Task: estimate the r2SCAN result for Ni2Cu4SnBi7 (Pm).
Answer: formation energy per atom 0.14 eV/atom

Q: What does optB88-vdW give for AuZn2 (Immm) (remark: doubtful: it relaxed to a cell whose proportions differ from the given one's by over 8%)?
A: The formation energy per atom is -0.18 eV/atom.

Task: estimate the r²SCAN+rVV10 result for Si3H12AlN (R3m).
Answer: formation energy per atom -0.09 eV/atom

Q: What does LAK give for RbKHgSb (P-6m2) (remark: doubtful: it includes the strain energy of another functional's geometry)?
A: The formation energy per atom is -0.29 eV/atom.

Q: What does PET-OMAD-S (machine-learned potential) give for Cs2AgPbBr5Cl (I4mm)?
A: The formation energy per atom is -1.24 eV/atom.

Q: What does SevenNet-0 (machine-learned potential) give for Li3ErBi2 (P-3m1)?
A: The formation energy per atom is -0.64 eV/atom.

Task: estimate the PET-MAD-S 1.6 (machine-learned potential) result for ZrAuSn (Pnma) (remark: doubtful: it relaxed to a cell whose proportions differ from the given one's by over 8%).
Answer: formation energy per atom -0.50 eV/atom

Q: What does PET-OMat-S (machine-learned potential) give for Rb2PbI4 (C2/m)?
A: The formation energy per atom is -1.26 eV/atom.

Q: What does r2SCAN give for PuGe3 (P4/mmm)?
A: The formation energy per atom is -0.42 eV/atom.

Task: estimate the LDA result for VCuCd2 (P4/mmm).
Answer: formation energy per atom 0.28 eV/atom

Task: estimate the PET-MAD-S 1.6 (machine-learned potential) result for YCd2Al2 (I4/mmm).
Answer: formation energy per atom -0.21 eV/atom

Task: estimate the LDA result for V2ZrCo3 (P4/mmm).
Answer: formation energy per atom -0.20 eV/atom

Task: estimate the mBEEF result for Ca8Pd (Fm-3m).
Answer: formation energy per atom -0.18 eV/atom

Q: What does SevenNet-l3i5 (machine-learned potential) give for Cs3KRb2O6 (Imm2)?
A: The formation energy per atom is -1.02 eV/atom.

Q: What does HSE06 give for CoRhAg14 (Cmmm) (remark: doubtful: it includes the strain energy of another functional's geometry)?
A: The formation energy per atom is 0.09 eV/atom.

Q: What does PBEsol give for Zn2SeTe (Pmmn)?
A: The formation energy per atom is -0.27 eV/atom.